Computed values

[GGA-PBEsol] tetragonal Ba2CuInO3S [#129]: median energy of the optical transitions = 5.875 eV